aqueous [Zr(C2H3O2)(OH)(H2O)6]²⁺, dodecahedral, singlet, ligand bound by 1 carboxyl O; ligand, in any protonation state: acetate by ωB97M-V/SMD//B3LYP-D4 with 12 explicit outer waters -> net IAO charge on the outer-sphere waters 0.58 e
CH2NCH adsorbed on CsCl-type RuSi(110) with Ru/Si termination by optB88-vdW//rev-vdW-DF2 (remark: the same calculation in rev-vdW-DF2 missed its lab check) -> formation energy relative to CH4(g), NH3(g) and H2(g) 3.04 eV
reaction CFClI(g) + e⁻ → CFI⁺(g) + Cl⁻(g) + e⁻ by PBE0-D3(BJ)//ωB97X-D3(BJ) (remark: not checked against measurements) -> 0 K thermochemical limit for the reaction 8.59 eV
cubic carbon (space group Fd-3m), Zn(C) center, +1 charge state with 3 unpaired e⁻ by DFT (PBEsol) (remark: its small supercell probably lowers the symmetry; from a small supercell, whose images affect the defect strongly) -> on-site force constant of Zn along the softest direction 29.6 eV/Å², on-site force constant of Zn along the intermediate principal axis 29.6 eV/Å², maximum principal value of the onsite force-constant tensor Φii of the zinc atom 29.8 eV/Å²